Computed values

Calculations on a single Cu adatom on the Ta(110) surface whose outermost layer is one-quarter Pd with transition-state theory on PBEsol with r²SCAN+rVV10's prefactor (remark: not checked against measurements; the added element's arrangement is assumed) yield a site-to-site jump frequency per path along the easiest direction at 25 °C of 140000 s⁻¹, a site-to-site jump frequency per path along the easiest direction at 100 °C of 3.8e+06 s⁻¹, a site-to-site jump frequency per path along the easiest direction at 250 °C of 1.7e+08 s⁻¹ and a site-to-site jump frequency per path along the easiest direction at 400 °C of 1.4e+09 s⁻¹.

Calculations on an isolated Mo adatom on a monolayer of Ag grown pseudomorphically on Mo(110) with transition-state theory on RPBE with r²SCAN+rVV10's prefactor (remark: not checked against measurements; the clean slab's structure differs between functionals; the added element's arrangement is assumed; only a scale, as the barrier is under 3 kT) yield a site-to-site jump frequency per path along the easiest direction at 400 °C of 8.8e+10 s⁻¹.

Calculations on a single Cu adatom on two layers of pseudomorphic Ir on Rh(111) with transition-state theory on RPBE with PBEsol's prefactor (remark: not checked against measurements; the added element's arrangement is assumed; only a scale, as the barrier is under 3 kT) yield a site-to-site jump frequency per path along the easiest direction at 250 °C of 1.2e+11 s⁻¹ and a site-to-site jump frequency per path along the easiest direction at 400 °C of 2.3e+11 s⁻¹.

Calculations on an isolated Mo adatom on clean β-Mo2N(001) with transition-state theory on r²SCAN+rVV10 with rev-vdW-DF2's prefactor (remark: this method missed its lab check on barriers; the adatom is metastable, as it's lower once it enters or rearranges the surface; the slab's magnetism may be an artefact) yield a site-to-site jump frequency per path along the easiest direction at 25 °C of 10 s⁻¹, a site-to-site jump frequency per path along the easiest direction at 100 °C of 1800 s⁻¹, a site-to-site jump frequency per path along the easiest direction at 250 °C of 700000 s⁻¹ and a site-to-site jump frequency per path along the easiest direction at 400 °C of 1.9e+07 s⁻¹.

Calculations on a single Cu adatom on one layer of pseudomorphic W on Ru(0001) with transition-state theory on RPBE with r²SCAN+rVV10's prefactor (remark: not checked against measurements; the added element's arrangement is assumed) yield a site-to-site jump frequency per path along the easiest direction at 25 °C of 5.5e+10 s⁻¹.

With transition-state theory on r²SCAN+rVV10, we obtain for a single W adatom on the Cu(100) surface whose outermost layer is one-quarter Si (remark: not checked against measurements; the adatom is metastable, as it's lower once it enters or rearranges the surface; functionals disagree on its spin; the added element's arrangement is assumed) a site-to-site jump frequency per path along the easiest direction at 25 °C of 5.3e-08 s⁻¹, a site-to-site jump frequency per path along the easiest direction at 100 °C of 0.00053 s⁻¹, a site-to-site jump frequency per path along the easiest direction at 250 °C of 19 s⁻¹ and a site-to-site jump frequency per path along the easiest direction at 400 °C of 6400 s⁻¹.

With transition-state theory on RPBE with r²SCAN+rVV10's prefactor, we obtain for a single Mo adatom on one layer of pseudomorphic Pd on W(110) (remark: not checked against measurements; functionals disagree on its spin; the added element's arrangement is assumed) a site-to-site jump frequency per path along the easiest direction at 25 °C of 1.2e+08 s⁻¹, a site-to-site jump frequency per path along the easiest direction at 100 °C of 8.6e+08 s⁻¹, a site-to-site jump frequency per path along the easiest direction at 250 °C of 7.8e+09 s⁻¹ and a site-to-site jump frequency per path along the easiest direction at 400 °C of 2.6e+10 s⁻¹.

With transition-state theory on RPBE with r²SCAN+rVV10's prefactor, we obtain for an adsorbed Al monomer on TiN(111) with a full NH overlayer that continues the N sublattice (remark: the same calculation in r2SCAN+rVV10 missed its lab check on barriers; an idealized termination) a site-to-site jump frequency per path along the easiest direction at 25 °C of 82 s⁻¹, a site-to-site jump frequency per path along the easiest direction at 100 °C of 13000 s⁻¹, a site-to-site jump frequency per path along the easiest direction at 250 °C of 4e+06 s⁻¹ and a site-to-site jump frequency per path along the easiest direction at 400 °C of 9.8e+07 s⁻¹.

With transition-state theory on RPBE with r²SCAN+rVV10's prefactor, we obtain for a copper adatom on iridium (111) (remark: the same calculation in r2SCAN+rVV10 missed its lab check on barriers) a site-to-site jump frequency per path along the easiest direction at 25 °C of 1.1e+10 s⁻¹ and a site-to-site jump frequency per path along the easiest direction at 100 °C of 3.3e+10 s⁻¹.

Calculations on a single Ru adatom on the Co(0001) surface whose outermost layer is one-quarter Ag with transition-state theory on RPBE (remark: not checked against measurements; the added element's arrangement is assumed) yield a site-to-site jump frequency per path along the easiest direction at 25 °C of 4.1e-08 s⁻¹, a site-to-site jump frequency per path along the easiest direction at 100 °C of 0.00040 s⁻¹, a site-to-site jump frequency per path along the easiest direction at 250 °C of 15 s⁻¹ and a site-to-site jump frequency per path along the easiest direction at 400 °C of 4900 s⁻¹.

With transition-state theory on PBEsol, we obtain for a carbon adatom on palladium (111) (remark: the same calculation in r2SCAN+rVV10 missed its lab check on barriers) a site-to-site jump frequency per path along the easiest direction at 25 °C of 160 s⁻¹, a site-to-site jump frequency per path along the easiest direction at 100 °C of 25000 s⁻¹, a site-to-site jump frequency per path along the easiest direction at 250 °C of 8e+06 s⁻¹ and a site-to-site jump frequency per path along the easiest direction at 400 °C of 2e+08 s⁻¹.

Calculations on a single Cu adatom on H-terminated Si(111) (one H per surface Si atom) with transition-state theory on HSE06//r²SCAN+rVV10 with r²SCAN+rVV10's prefactor (remark: the same calculation in r2SCAN+rVV10 missed its lab check on barriers; the adatom is metastable, as it's lower once it enters or rearranges the surface; the program warned about an electronic state; only a scale, as the barrier is under 3 kT) yield a site-to-site jump frequency per path along the easiest direction at 25 °C of 4.1e+11 s⁻¹, a site-to-site jump frequency per path along the easiest direction at 100 °C of 6e+11 s⁻¹, a site-to-site jump frequency per path along the easiest direction at 250 °C of 9.4e+11 s⁻¹ and a site-to-site jump frequency per path along the easiest direction at 400 °C of 1.2e+12 s⁻¹.

With transition-state theory on PBEsol with r²SCAN+rVV10's prefactor, we obtain for one adsorbed W atom on the bare (10-10) surface of AlN (remark: the same calculation in r2SCAN+rVV10 missed its lab check on barriers; assumes that the spin changes freely along the path) a site-to-site jump frequency per path along the easiest direction at 25 °C of 7.6 s⁻¹, a site-to-site jump frequency per path along the easiest direction at 100 °C of 1700 s⁻¹, a site-to-site jump frequency per path along the easiest direction at 250 °C of 780000 s⁻¹ and a site-to-site jump frequency per path along the easiest direction at 400 °C of 2.3e+07 s⁻¹.

With transition-state theory on r²SCAN+rVV10, we obtain for one adsorbed Rh atom on the bare (110) surface of GaAs (remark: this method missed its lab check on barriers; it lies within the top layers, so is no ordinary adatom) a site-to-site jump frequency per path along the easiest direction at 25 °C of 0.0084 s⁻¹, a site-to-site jump frequency per path along the easiest direction at 100 °C of 6.6 s⁻¹, a site-to-site jump frequency per path along the easiest direction at 250 °C of 13000 s⁻¹ and a site-to-site jump frequency per path along the easiest direction at 400 °C of 880000 s⁻¹.

With transition-state theory on HSE06//r²SCAN+rVV10 with r²SCAN+rVV10's prefactor, we obtain for a single In adatom on monolayer MoS2 (remark: the same calculation in r2SCAN+rVV10 missed its lab check on barriers; only a scale, as the barrier is under 3 kT) a site-to-site jump frequency per path along the easiest direction at 250 °C of 1.1e+11 s⁻¹ and a site-to-site jump frequency per path along the easiest direction at 400 °C of 2.1e+11 s⁻¹.

With transition-state theory on rev-vdW-DF2 with r²SCAN+rVV10's prefactor, we obtain for a single Mo adatom on bare WC(0001), ending in W (remark: the same calculation in r2SCAN+rVV10 missed its lab check on barriers) a site-to-site jump frequency per path along the easiest direction at 25 °C of 30000 s⁻¹, a site-to-site jump frequency per path along the easiest direction at 100 °C of 1.1e+06 s⁻¹, a site-to-site jump frequency per path along the easiest direction at 250 °C of 7.4e+07 s⁻¹ and a site-to-site jump frequency per path along the easiest direction at 400 °C of 7.4e+08 s⁻¹.

With transition-state theory on r²SCAN+rVV10 with PBEsol's prefactor, we obtain for a single Ru adatom on Ti(0001) (remark: this method missed its lab check on barriers) a site-to-site jump frequency per path along the easiest direction at 25 °C of 7.3e+08 s⁻¹, a site-to-site jump frequency per path along the easiest direction at 100 °C of 3.7e+09 s⁻¹, a site-to-site jump frequency per path along the easiest direction at 250 °C of 2.4e+10 s⁻¹ and a site-to-site jump frequency per path along the easiest direction at 400 °C of 6.6e+10 s⁻¹.

With transition-state theory on RPBE, we obtain for a single C adatom on Ni(111) (remark: the same calculation in r2SCAN+rVV10 missed its lab check on barriers) a site-to-site jump frequency per path along the easiest direction at 25 °C of 1.1e+08 s⁻¹, a site-to-site jump frequency per path along the easiest direction at 100 °C of 1.2e+09 s⁻¹, a site-to-site jump frequency per path along the easiest direction at 250 °C of 1.7e+10 s⁻¹ and a site-to-site jump frequency per path along the easiest direction at 400 °C of 7.4e+10 s⁻¹.

Calculations on an individual chlorine atom on otherwise adsorbate-free W2N(001) with a tetragonal β-Mo2N-type lattice with transition-state theory on r²SCAN+rVV10 with rev-vdW-DF2's prefactor (remark: this method missed its lab check on barriers; the slab's magnetism may be an artefact; the surface is metastable, as it has a lower form) yield a site-to-site jump frequency per path along the easiest direction at 25 °C of 8.1e+09 s⁻¹, a site-to-site jump frequency per path along the easiest direction at 100 °C of 2.8e+10 s⁻¹ and a site-to-site jump frequency per path along the easiest direction at 250 °C of 1.2e+11 s⁻¹.

Calculations on a platinum adatom on aluminum (111) with transition-state theory on PBEsol with r²SCAN+rVV10's prefactor (remark: the same calculation in r2SCAN+rVV10 missed its lab check on barriers; only a scale, as the barrier is under 3 kT) yield a site-to-site jump frequency per path along the easiest direction at 25 °C of 1.8e+11 s⁻¹, a site-to-site jump frequency per path along the easiest direction at 100 °C of 3.1e+11 s⁻¹, a site-to-site jump frequency per path along the easiest direction at 250 °C of 5.6e+11 s⁻¹ and a site-to-site jump frequency per path along the easiest direction at 400 °C of 7.8e+11 s⁻¹.